BiCa2O5Zn in Cmc21, #36; r2SCAN; r.m.s. amplitude of vibration of zinc parallel to the a axis at 298 K 0.079 Å; root mean square displacement (RMSD) of Zn along the crystallographic b axis at 298 K 0.082 Å; root-mean-square displacement of zinc along the c axis at 298 K 0.082 Å; r.m.s. amplitude of vibration of oxygen parallel to the a axis at 298 K 0.090 Å; root mean square displacement (RMSD) of O along the crystallographic b axis at 298 K 0.092 Å; root-mean-square displacement of oxygen along the c axis at 298 K 0.096 Å
AsO4Ru in I41md, #109; r2SCAN; root-mean-square displacement of ruthenium along the c axis at 298 K 0.042 Å; rms thermal displacement of Ru atoms normal to the c axis at 298 K 0.048 Å; root-mean-square displacement of arsenic along the c axis at 298 K 0.046 Å; rms thermal displacement of As atoms normal to the c axis at 298 K 0.059 Å; root-mean-square displacement of oxygen along the c axis at 298 K 0.059 Å; rms thermal displacement of O atoms normal to the c axis at 298 K 0.073 Å
K2O19Si8Zn2 in C2, #5; r2SCAN; r.m.s. amplitude of vibration of potassium parallel to the a axis at 298 K 0.141 Å; root mean square displacement (RMSD) of K along the crystallographic b axis at 298 K 0.132 Å; root-mean-square displacement of potassium along the c axis at 298 K 0.120 Å; r.m.s. amplitude of vibration of zinc parallel to the a axis at 298 K 0.089 Å; root mean square displacement (RMSD) of Zn along the crystallographic b axis at 298 K 0.090 Å; root-mean-square displacement of zinc along the c axis at 298 K 0.085 Å
BiO4Ru in Pc, #7; r2SCAN; r.m.s. amplitude of vibration of bismuth parallel to the a axis at 298 K 0.100 Å; root mean square displacement (RMSD) of Bi along the crystallographic b axis at 298 K 0.088 Å; root-mean-square displacement of bismuth along the c axis at 298 K 0.084 Å; r.m.s. amplitude of vibration of ruthenium parallel to the a axis at 298 K 0.066 Å; root mean square displacement (RMSD) of Ru along the crystallographic b axis at 298 K 0.065 Å; root-mean-square displacement of ruthenium along the c axis at 298 K 0.057 Å
GaInS3SeZn in P1, #1; r2SCAN; r.m.s. amplitude of vibration of sulfur parallel to the a axis at 298 K 0.104 Å; root mean square displacement (RMSD) of S along the crystallographic b axis at 298 K 0.105 Å; root-mean-square displacement of sulfur along the c axis at 298 K 0.100 Å
Cu2CdSiSeS3 in Cm; r2SCAN; r.m.s. amplitude of vibration of silicon parallel to the a axis at 298 K 0.085 Å; root mean square displacement (RMSD) of Si along the crystallographic b axis at 298 K 0.086 Å; root-mean-square displacement of silicon along the c axis at 298 K 0.085 Å; r.m.s. amplitude of vibration of selenium parallel to the a axis at 298 K 0.093 Å; root mean square displacement (RMSD) of Se along the crystallographic b axis at 298 K 0.101 Å; root-mean-square displacement of selenium along the c axis at 298 K 0.105 Å
GeMgN2 in Cm, #8; r2SCAN; r.m.s. amplitude of vibration of magnesium parallel to the a axis at 298 K 0.072 Å; root mean square displacement (RMSD) of Mg along the crystallographic b axis at 298 K 0.071 Å; root-mean-square displacement of magnesium along the c axis at 298 K 0.067 Å; r.m.s. amplitude of vibration of germanium parallel to the a axis at 298 K 0.056 Å; root mean square displacement (RMSD) of Ge along the crystallographic b axis at 298 K 0.057 Å; root-mean-square displacement of germanium along the c axis at 298 K 0.057 Å
Ag2CdSe2SiTe2 in C2, #5; r2SCAN+rVV10; r.m.s. amplitude of vibration of silicon parallel to the a axis at 298 K 0.115 Å; root mean square displacement (RMSD) of Si along the crystallographic b axis at 298 K 0.112 Å; root-mean-square displacement of silicon along the c axis at 298 K 0.114 Å; r.m.s. amplitude of vibration of tellurium parallel to the a axis at 298 K 0.150 Å; root mean square displacement (RMSD) of Te along the crystallographic b axis at 298 K 0.153 Å; root-mean-square displacement of tellurium along the c axis at 298 K 0.157 Å